Simulation summary

[SCAN] IrMo (11-20) surface (space group P-6m2, no. 187), 8.3 Å film: D(E) averaged from about 0.2 eV below to about 0.2 eV above E_F = 1.011 states/eV per atom
[DFT (LDA)] C49 titanium disilicide (001) surface (space group Cmcm, no. 63), 3.5 Å film: D(E) averaged from about 0.2 eV below to about 0.2 eV above E_F = 0.723 states/eV per atom
[DFT (LDA)] B2CTe (space group R3m), sheet, 1 layer: D(E) averaged from about 0.2 eV below to about 0.2 eV above E_F = 0.370 states/eV per atom
[DFT-PBEsol] Ni2B (space group I4/mcm), (101) surface, 4.8 Å film: D(E) averaged from about 0.2 eV below to about 0.2 eV above E_F = 0.516 states/eV per atom
[DFT-r2SCAN] Ta2HfC3 (001) surface (space group Immm, no. 71), 4.8 Å film: D(E) averaged from about 0.2 eV below to about 0.2 eV above E_F = 0.572 states/eV per atom
[DFT-PBEsol] SrCuMnAs2 (space group I-4m2), (100) surface, 4.0 Å film: D(E) averaged from about 0.2 eV below to about 0.2 eV above E_F = 0.269 states/eV per atom, spin polarization around the Fermi energy = 93.50 %, largest atomic spin magnetic moment = 3.636 μB
[DFT-r2SCAN] eta-Sn4Au (001) surface (space group Ccce, no. 68), 9.8 Å film: D(E) averaged from about 0.2 eV below to about 0.2 eV above E_F = 0.395 states/eV per atom
[DFT-PBEsol] Ni2Co2Fe (100) surface (space group C2/m, no. 12), 14.2 Å film: D(E) averaged from about 0.2 eV below to about 0.2 eV above E_F = 1.143 states/eV per atom, spin polarization around the Fermi energy = -70.00 %, largest atomic spin magnetic moment = 2.629 μB
[rev-vdW-DF2] NiMnTe2 (space group R3m, no. 160), 2D sheet, 1 layer: D(E) averaged from about 0.2 eV below to about 0.2 eV above E_F = 0.564 states/eV per atom, spin polarization around the Fermi energy = 44.16 %, largest atomic spin magnetic moment = 3.258 μB
[r2SCAN+D3(BJ)] elemental gallium-I: D(E) averaged from about 0.2 eV below to about 0.2 eV above E_F = 0.183 states/eV per atom
[DFT-PBE] VTiSi4 (010) surface (space group P2/c, no. 13), 16.9 Å film: D(E) averaged from about 0.2 eV below to about 0.2 eV above E_F = 0.645 states/eV per atom
[LDA (VWN)] L12 Co3Ta (111) surface (space group Pm-3m, no. 221), 6.2 Å film: D(E) averaged from about 0.2 eV below to about 0.2 eV above E_F = 1.792 states/eV per atom